r2SCAN+U+rVV10 run on Cs3Cr2SnCl9 (C2) finished: energy separation between the spin-up and spin-down valence band maxima = 1.37 eV, fully spin-polarised energy range at the bottom of the conduction band = 1.93 eV